Calculations on an adatom of N on free-standing monolayer InSe with r2SCAN+rVV10 (remark: the same atoms are lower as another defect; not checked against measurements) yield a binding energy of the free neutral atom to the sheet (positive if bound) of 1.12 eV.